According to harmonic transition-state theory on RPBE//rev-vdW-DF2, the reaction MoOI3* → MoOI2* + I* on Mo(110) precovered with 14.3 Si per nm² (1.12 nm² cell) (remark: the surface itself rearranges) has a log10 of the reverse rate coefficient in s⁻¹ per surface site at 300 °C, for unit coverages of the reacting species of 10.6.